| Compound | Symmetry | Case | Functional | Remark | Result |
|---|---|---|---|---|---|
| elemental silicon | - | point defect Mn_Si, 0 charge state, S = 3/2, near-C3v symmetry | PBEsol on HSE06 geometries | may be spin-contaminated | net spin on all the Mn atoms 3.45 electrons; net spin on all the Si atoms -0.45 electrons |
| beta-trisilicon tetranitride | P6₃/m, No. 176 | point defect Mn_Si, charge state 0, total spin 3/2, point group approx. Cs | r²SCAN on HSE06 geometries | - | net spin on all the Mn atoms 2.66 electrons; net spin on all the N atoms 0.24 electrons; net spin on all the Si atoms 0.10 electrons |